First-principles data

Compound & Space group & System & Method & Result \\
\hline
Mo$_{3}$Ti & Fm$\bar{3}$m & under biaxial strain of +3% in the (111) plane, other dimensions fixed & r2SCAN+rVV10 & calculated E$_{gap}$ 0.00 eV \\
Pd$_{6}$ScGe$_{2}$ & P$\bar{6}$2m & cell parameters taken from ScPd$_{6}$Sn$_{2}$ & PET-MAD-S 1.6 (machine-learned potential) & elastic stiffness coefficient c$_{11}$ 118.2 GPa; elastic stiffness coefficient c$_{12}$ 123.5 GPa; elastic stiffness coefficient c$_{13}$ 73.35 GPa; elastic stiffness coefficient c$_{33}$ 89.68 GPa; elastic stiffness coefficient c$_{44}$ 30.31 GPa \\